crystal & space group & case & theory & remark & result \\
\hline
4H-silicon carbide & - & Rh incorporated on the Si sublattice, in its lowest form at each charge & HSE06 & not checked against measurements & formation energy relative to the unstrained crystal at -1.5% hydrostatic volume strain, charge +1, Fermi energy at the valence band edge 91 meV; formation energy relative to the unstrained crystal at +1.5% hydrostatic volume strain, charge +1, Fermi energy at the valence band edge -87 meV; change in defect formation energy at -2% biaxial strain in the (001) plane for charge state +1, with the Fermi level at the VBM 292 meV; change in defect formation energy at +2% biaxial strain in the (001) plane for charge state +1, with the Fermi level at the VBM -117 meV; change in defect formation energy at -1% strain under uniaxial stress along [100] for charge state +1, most favorable orientation, Fermi level at the VBM 108 meV; change in defect formation energy at +1% strain under uniaxial stress along [100] for charge state +1, most favorable orientation, Fermi level at the VBM -7 meV \\
cubic tantalum carbide & - & Mn incorporated on the Ta sublattice & PBEsol & not checked against measurements & ΔE^f (hydrostatic, ΔV/V_0 = -1.5%) -118 meV; ΔE^f (hydrostatic, ΔV/V_0 = +1.5%) 101 meV; ΔE_f at -1% strain under uniaxial stress along [100] -64 meV; ΔE_f at +1% strain under uniaxial stress along [100] 40 meV \\
bixbyite indium oxide & - & Os incorporated on the In sublattice, in its lowest form at each charge & HSE06 & the supercell may bias an open shell's anisotropy; not checked against measurements & formation energy relative to the unstrained crystal at -1.5% hydrostatic volume strain, charge +3, Fermi energy at the valence band edge 10 meV; formation energy relative to the unstrained crystal at +1.5% hydrostatic volume strain, charge +3, Fermi energy at the valence band edge -15 meV; strain-induced change in formation energy of the defect in charge state +3 with the Fermi level at the valence band maximum, most favourable orientation, (001) biaxial strain of -2% 77 meV; strain-induced change in formation energy of the defect in charge state +3 with the Fermi level at the valence band maximum, most favourable orientation, (001) biaxial strain of +2% 25 meV; change in defect formation energy at -1% strain under uniaxial stress along [110] for charge state +3, most favorable orientation, Fermi level at the VBM 9 meV; change in defect formation energy at +1% strain under uniaxial stress along [110] for charge state +3, most favorable orientation, Fermi level at the VBM -14 meV \\
HfO2 (hafnium oxide) & Pca2_1 & interstitial H atom, in its lowest form at each charge & HSE06 & not checked against measurements & formation energy relative to the unstrained crystal at -1.5% hydrostatic volume strain, charge -1, Fermi energy at the valence band edge 68 meV; formation energy relative to the unstrained crystal at +1.5% hydrostatic volume strain, charge -1, Fermi energy at the valence band edge -62 meV; change in defect formation energy at -2% biaxial strain in the (001) plane for charge state -1, with the Fermi level at the VBM -12 meV; change in defect formation energy at +2% biaxial strain in the (001) plane for charge state -1, with the Fermi level at the VBM -62 meV; strain-induced shift in formation energy for charge state q = -1 with E_F at the valence band maximum, uniaxial stress along [100], ε = -1% -38 meV; strain-induced shift in formation energy for charge state q = -1 with E_F at the valence band maximum, uniaxial stress along [100], ε = +1% 34 meV \\
diamond (carbon) & - & Sn at a substitutional site, in its lowest form at each charge & HSE06 & - & ΔE^f (q = 0, hydrostatic, ΔV/V_0 = -1.5%) 736 meV; ΔE^f (q = 0, hydrostatic, ΔV/V_0 = +1.5%) -719 meV; formation energy at -2% (001) biaxial strain relative to the unstrained crystal, q = 0 1740 meV; formation energy at +2% (001) biaxial strain relative to the unstrained crystal, q = 0 -1674 meV; strain-induced shift in formation energy for charge state q = 0, uniaxial stress along [110], ε = -1% 424 meV; strain-induced shift in formation energy for charge state q = 0, uniaxial stress along [110], ε = +1% -421 meV \\
zinc-blende SiGe & F-43m & P on Ge's site next to Sb on Si's site, an ordered alloy, in its lowest form at each charge & HSE06 & not checked against measurements & formation energy relative to the unstrained crystal at -1.5% hydrostatic volume strain, charge +1, Fermi energy at the valence band edge 78 meV; formation energy relative to the unstrained crystal at +1.5% hydrostatic volume strain, charge +1, Fermi energy at the valence band edge -77 meV; strain-induced change in formation energy of the defect in charge state +1 with the Fermi level at the valence band maximum, most favourable orientation, (001) biaxial strain of -2% 204 meV; strain-induced change in formation energy of the defect in charge state +1 with the Fermi level at the valence band maximum, most favourable orientation, (001) biaxial strain of +2% 11 meV; change in defect formation energy at -1% strain under uniaxial stress along [110] for charge state +1, most favorable orientation, Fermi level at the VBM 72 meV; change in defect formation energy at +1% strain under uniaxial stress along [110] for charge state +1, most favorable orientation, Fermi level at the VBM -28 meV \\
wurtzite gallium nitride & P6_3mc & interstitial Ta atom, in its lowest form at each charge & HSE06 & the same atoms are lower as another defect; not checked against measurements & formation energy relative to the unstrained crystal at -1.5% hydrostatic volume strain, charge +2, Fermi energy at the valence band edge 426 meV; formation energy relative to the unstrained crystal at +1.5% hydrostatic volume strain, charge +2, Fermi energy at the valence band edge -419 meV; change in defect formation energy at +2% biaxial strain in the (001) plane for charge state +2, with the Fermi level at the VBM -632 meV; change in defect formation energy at -1% strain under uniaxial stress along [100] for charge state +2, most favorable orientation, Fermi level at the VBM 212 meV; change in defect formation energy at +1% strain under uniaxial stress along [100] for charge state +2, most favorable orientation, Fermi level at the VBM -94 meV \\
silicon-I & - & N–As complex (N_i–As_Si), in its lowest form at each charge & HSE06 & the pair may not be bound & formation energy relative to the unstrained crystal at -1.5% hydrostatic volume strain, charge +2, Fermi energy at the valence band edge 77 meV; formation energy relative to the unstrained crystal at +1.5% hydrostatic volume strain, charge +2, Fermi energy at the valence band edge -75 meV; strain-induced change in formation energy of the defect in charge state +2 with the Fermi level at the valence band maximum, most favourable orientation, (001) biaxial strain of -2% -52 meV; strain-induced change in formation energy of the defect in charge state +2 with the Fermi level at the valence band maximum, most favourable orientation, (001) biaxial strain of +2% 11 meV; change in defect formation energy at -1% strain under uniaxial stress along [110] for charge state +2, most favorable orientation, Fermi level at the VBM 13 meV; change in defect formation energy at +1% strain under uniaxial stress along [110] for charge state +2, most favorable orientation, Fermi level at the VBM -7 meV \\
Cu & Fm-3m & In on Cu's site & PBEsol & this method missed its lab check & ΔE^f (hydrostatic, ΔV/V_0 = -1.5%) 152 meV; ΔE^f (hydrostatic, ΔV/V_0 = +1.5%) -146 meV; formation energy shift under -2% in-plane biaxial strain on (111) 257 meV; formation energy shift under +2% in-plane biaxial strain on (111) -253 meV; ΔE_f at -1% strain under uniaxial stress along [100] 15 meV; ΔE_f at +1% strain under uniaxial stress along [100] -20 meV \\
ordered Hf0.5Zr0.5O2 & Pc & zirconium–oxygen divacancy (V_Zr–V_O), an ordered alloy, in its lowest form at each charge & HSE06 & the supercell may bias an open shell's anisotropy; not checked against measurements & formation energy relative to the unstrained crystal at -1.5% hydrostatic volume strain, charge -3, Fermi energy at the valence band edge 123 meV; formation energy relative to the unstrained crystal at +1.5% hydrostatic volume strain, charge -3, Fermi energy at the valence band edge -134 meV; change in defect formation energy at -2% biaxial strain in the (001) plane for charge state -3, with the Fermi level at the VBM -42 meV; change in defect formation energy at +2% biaxial strain in the (001) plane for charge state -3, with the Fermi level at the VBM -145 meV; strain-induced shift in formation energy for charge state q = -3 with E_F at the valence band maximum, uniaxial stress along [100], ε = -1% -59 meV; strain-induced shift in formation energy for charge state q = -3 with E_F at the valence band maximum, uniaxial stress along [100], ε = +1% 43 meV \\
α-Al2O3 & R-3c & Bi on Al's site, in its lowest form at each charge & HSE06 & the supercell may bias an open shell's anisotropy; not checked against measurements & formation energy relative to the unstrained crystal at -1.5% hydrostatic volume strain, charge +1, Fermi energy at the valence band edge 359 meV; formation energy relative to the unstrained crystal at +1.5% hydrostatic volume strain, charge +1, Fermi energy at the valence band edge -350 meV; change in defect formation energy at -2% biaxial strain in the (001) plane for charge state +1, with the Fermi level at the VBM 979 meV; change in defect formation energy at +2% biaxial strain in the (001) plane for charge state +1, with the Fermi level at the VBM -705 meV; strain-induced shift in formation energy for charge state q = +1 with E_F at the valence band maximum, uniaxial stress along [100], ε = -1% 168 meV; strain-induced shift in formation energy for charge state q = +1 with E_F at the valence band maximum, uniaxial stress along [100], ε = +1% -127 meV \\
cubic scandium oxide & Ia-3 & F incorporated on the O sublattice, in its lowest form at each charge & HSE06 & not checked against measurements & formation energy relative to the unstrained crystal at -1.5% hydrostatic volume strain, charge +1, Fermi energy at the valence band edge 22 meV; formation energy relative to the unstrained crystal at +1.5% hydrostatic volume strain, charge +1, Fermi energy at the valence band edge -23 meV; strain-induced change in formation energy of the defect in charge state +1 with the Fermi level at the valence band maximum, most favourable orientation, (001) biaxial strain of -2% 77 meV; strain-induced change in formation energy of the defect in charge state +1 with the Fermi level at the valence band maximum, most favourable orientation, (001) biaxial strain of +2% 43 meV; change in defect formation energy at -1% strain under uniaxial stress along [110] for charge state +1, most favorable orientation, Fermi level at the VBM 10 meV; change in defect formation energy at +1% strain under uniaxial stress along [110] for charge state +1, most favorable orientation, Fermi level at the VBM 5 meV \\